Crystal & System & Method & Remark & Mean E_d for any lasting damage, 6 random directions [eV] & E_d,min for any persistent damage (lowest of 12 recoil directions) [eV] & ⟨E_d⟩ (Frenkel pair, not necessarily of the recoiling atom), 6 random directions [eV] & Minimum E_d for Frenkel-pair formation over 12 recoil directions, any atom displaced [eV] \\
\hline
disilicon dinitride oxide & O primary knock-on atom (PKA), sinoite structure, axes c < b < a, bonded to 2 Si, 200-atom cell at 0 K & r2SCAN molecular dynamics & this method missed its lab check in oxides & 14.7 & 10.4 & 14.7 & 10.4 \\